DFT results

* splitting of chemisorbed or physisorbed Al(CH3)3I into Al(CH3)2I* + CH3* on aluminum-terminated θ-CuAl2(001): harmonic transition-state theory on RPBE//rev-vdW-DF2 base-10 logarithm of the forward reaction rate constant in s⁻¹ at 200 °C 8.9, base-10 logarithm of the forward reaction rate constant in s⁻¹ at 300 °C 9.6, base-10 logarithm of the forward reaction rate constant in s⁻¹ at 400 °C 10.1, base-10 logarithm of the per-site reverse rate constant in s⁻¹ at 300 °C and unit coverages 5.1
* bond scission of adsorbed CH3C(O)O that gives CH2C(O)O* and H* on cobalt (0001): harmonic transition-state theory on r²SCAN+rVV10//rev-vdW-DF2 (remark: the same calculation in rev-vdW-DF2 missed its lab check on barriers) base-10 logarithm of the forward reaction rate constant in s⁻¹ at 200 °C 1.4, base-10 logarithm of the forward reaction rate constant in s⁻¹ at 300 °C 3.2, base-10 logarithm of the forward reaction rate constant in s⁻¹ at 400 °C 4.5, base-10 logarithm of the per-site reverse rate constant in s⁻¹ at 300 °C and unit coverages 5.2
* N atom transfer from adsorbed CH2N to the Si-terminated TaSi2(10-12) surface, leaving CH2*: harmonic transition-state theory on RPBE//rev-vdW-DF2 (remark: the surface itself rearranges) base-10 logarithm of the forward reaction rate constant in s⁻¹ at 200 °C 4.1, base-10 logarithm of the forward reaction rate constant in s⁻¹ at 300 °C 5.7, base-10 logarithm of the forward reaction rate constant in s⁻¹ at 400 °C 6.8, base-10 logarithm of the per-site reverse rate constant in s⁻¹ at 300 °C and unit coverages 1.0
* surface reaction SiH2F2(ads) → SiHF2(ads) + H(ads) on C49-TiSi2(021) with Si termination (lattice parameters a < c < b): harmonic transition-state theory on rev-vdW-DF2 (remark: this method missed its lab check on barriers) base-10 logarithm of the forward reaction rate constant in s⁻¹ at 200 °C 12.2, base-10 logarithm of the forward reaction rate constant in s⁻¹ at 300 °C 12.2, base-10 logarithm of the forward reaction rate constant in s⁻¹ at 400 °C 12.3, base-10 logarithm of the per-site reverse rate constant in s⁻¹ at 300 °C and unit coverages 4.8, log10 of the reactive sticking coefficient at 300 °C -2.1
* reaction AlH3Br* + TiBr3* → TiHBr3* + AlH2Br* on the Al-terminated Al3Ti(110) surface: harmonic transition-state theory on RPBE//rev-vdW-DF2 (remark: the program warned about an electronic state; no saddle was found on the path) log10 of the forward rate coefficient in s⁻¹ per surface site at 200 °C, for unit coverages of the reactants 10.0, log10 of the forward rate coefficient in s⁻¹ per surface site at 300 °C, for unit coverages of the reactants 10.6, log10 of the forward rate coefficient in s⁻¹ per surface site at 400 °C, for unit coverages of the reactants 11.0
* reaction Mo(CH2CHCH2)Cp(CO)* → Mo(CH2CHCH2)(Cp)* + CO* on Mo(111): harmonic transition-state theory on rev-vdW-DF2 (remark: this method missed its lab check on barriers) base-10 logarithm of the forward reaction rate constant in s⁻¹ at 200 °C 12.7, base-10 logarithm of the forward reaction rate constant in s⁻¹ at 300 °C 12.7, base-10 logarithm of the forward reaction rate constant in s⁻¹ at 400 °C 12.7
* I atom transfer from adsorbed AlBrI3 to the Al-terminated Al3Ta(110) surface, leaving AlBrI2*: harmonic transition-state theory on rev-vdW-DF2 (remark: this method missed its lab check on barriers; a bond is so stretched that an adsorbate may be little more than its pieces; an earlier saddle may be higher) base-10 logarithm of the forward reaction rate constant in s⁻¹ at 200 °C 11.5, base-10 logarithm of the forward reaction rate constant in s⁻¹ at 300 °C 11.6, base-10 logarithm of the forward reaction rate constant in s⁻¹ at 400 °C 11.7
* reaction AlH3(N(CH3)3)* → AlH3* + N(CH3)3* on Al/Ni-terminated NiAl(110) precovered with 6.4 Cl per nm², simulation cell of 0.94 nm² in the surface plane: harmonic transition-state theory on RPBE//rev-vdW-DF2 (remark: the layer rearranges into a higher form than its reference, and a lower one may exist; the search may have missed a lower arrangement of the layer; only an estimate, as no saddle converged; may be too fast, as any rise to the separated fragments isn't counted) base-10 logarithm of the forward reaction rate constant in s⁻¹ at 200 °C 3.2, base-10 logarithm of the forward reaction rate constant in s⁻¹ at 300 °C 5.3, base-10 logarithm of the forward reaction rate constant in s⁻¹ at 400 °C 6.8
* cleavage of surface-bound NO into adsorbed N and O atoms on the Al-terminated (110) facet of γ-TiAl: harmonic transition-state theory on optB88-vdW//rev-vdW-DF2 (remark: the same calculation in rev-vdW-DF2 missed its lab check on barriers; no saddle was found on the path) base-10 logarithm of the forward reaction rate constant in s⁻¹ at 200 °C 13.0, base-10 logarithm of the forward reaction rate constant in s⁻¹ at 300 °C 13.1, base-10 logarithm of the forward reaction rate constant in s⁻¹ at 400 °C 13.1, base-10 logarithm of the per-site reverse rate constant in s⁻¹ at 300 °C and unit coverages -20.2
* reaction Ru(EtCp)(dmpd)* + O* → Ru(cyclo[C(CHCH3)CHCHCHCH])(dmpd)* + OH* on Ru(0001) precovered with 7.5 O per nm², 1.59 nm² cell, dmpd: 2,4-dimethylpentadienyl: harmonic transition-state theory on optB88-vdW//rev-vdW-DF2 (remark: the same calculation in rev-vdW-DF2 missed its lab check on clean surfaces' barriers; the barrier may be too high, as the path starts above the reactants' lowest state; may be too fast, as any rise to the separated fragments isn't counted) log10 of the forward rate coefficient in s⁻¹ per surface site at 200 °C, for unit coverages of the reactants -1.0, log10 of the forward rate coefficient in s⁻¹ per surface site at 300 °C, for unit coverages of the reactants 1.6, log10 of the forward rate coefficient in s⁻¹ per surface site at 400 °C, for unit coverages of the reactants 3.5
* Al–ligand bond scission on Al-terminated RuAl(100) (Al(N(CH3)2)Cl2* → AlCl2* + N(CH3)2*): harmonic transition-state theory on RPBE//rev-vdW-DF2 base-10 logarithm of the forward reaction rate constant in s⁻¹ at 200 °C 1.7, base-10 logarithm of the forward reaction rate constant in s⁻¹ at 300 °C 3.8, base-10 logarithm of the forward reaction rate constant in s⁻¹ at 400 °C 5.3, base-10 logarithm of the per-site reverse rate constant in s⁻¹ at 300 °C and unit coverages 10.8, log10 of the reactive sticking coefficient at 300 °C -0.9
* surface reaction Al(CH3)3Cl(ads) + WCl5(ads) → Al(CH3)2Cl(ads) + W(CH3)Cl5(ads) on W(110): harmonic transition-state theory on r²SCAN+rVV10//rev-vdW-DF2 (remark: the same calculation in rev-vdW-DF2 missed its lab check on barriers; a bond is so stretched that an adsorbate may be little more than its pieces; the path may not begin at the reactant's pose; only an estimate, as no saddle converged) log10 of the forward rate coefficient in s⁻¹ per surface site at 200 °C, for unit coverages of the reactants -21.0, log10 of the forward rate coefficient in s⁻¹ per surface site at 300 °C, for unit coverages of the reactants -14.9, log10 of the forward rate coefficient in s⁻¹ per surface site at 400 °C, for unit coverages of the reactants -10.6